We ran rev-vdW-DF2 on the Co(CH₂CHCH₂)(CO)₃/CoSi(100) adsorption system (Co/Si-terminated, precovered with 14.1 Si atoms nm⁻²) (1.56 nm² of surface per periodic cell) and found that its r_max(Co–C), adsorbate-internal bonds is 2.12 Å, its maximum C-C bond length within the adsorbate is 1.42 Å and its r_max(C–O), adsorbate-internal bonds is 1.16 Å.